DFT results

Within GGA-PBE, Hf substituting for Zr in ZrCl3 in P63/mcm (1 in 6) (remark: doubtful: it includes the strain energy of another functional's geometry) is found to have an energy of substitution of 0.31 eV.